scalar-relativistic r2SCAN predicts that an isolated pair of neutral Al and Ge atoms (lowest electronic state found, classical scattering by the repulsive part of the potential, Al striking Ge at rest, by laboratory energy) (remark: not checked against measurements) has a nuclear stopping cross section (at 137 eV) of 167 eV Å², a nuclear stopping cross section (at 411 eV) of 292 eV Å², a nuclear stopping cross section (at 1371 eV) of 490 eV Å² and a nuclear stopping cross section (at 4114 eV) of 676 eV Å².

scalar-relativistic r2SCAN gives an isolated pair of neutral Mg and Hg atoms (lowest electronic state found, classical scattering by the repulsive part of the potential, Mg striking Hg at rest, by laboratory energy) (remark: not checked against measurements) a nuclear stopping cross section (at 112 eV) of 87.5 eV Å², a nuclear stopping cross section (at 336 eV) of 158 eV Å², a nuclear stopping cross section (at 1121 eV) of 270 eV Å² and a nuclear stopping cross section (at 3363 eV) of 404 eV Å².

scalar-relativistic r2SCAN gives a pair of neutral Al and Cs atoms in vacuum (lowest electronic state found, classical scattering, repulsive part of the potential, Al projectile on a stationary Cs target, lab-frame energy) (remark: not checked against measurements) a nuclear stopping cross section (at 120 eV) of 155 eV Å², a nuclear stopping cross section (at 361 eV) of 256 eV Å², a nuclear stopping cross section (at 1203 eV) of 421 eV Å² and a nuclear stopping cross section (at 3609 eV) of 591 eV Å².

scalar-relativistic r2SCAN gives an isolated pair of neutral K and Ag atoms (lowest electronic state found, classical scattering by the repulsive part of the potential, K striking Ag at rest, by laboratory energy) (remark: not checked against measurements) a nuclear stopping cross section (at 136 eV) of 217 eV Å², a nuclear stopping cross section (at 409 eV) of 395 eV Å², a nuclear stopping cross section (at 1362 eV) of 716 eV Å² and a nuclear stopping cross section (at 4087 eV) of 1060 eV Å².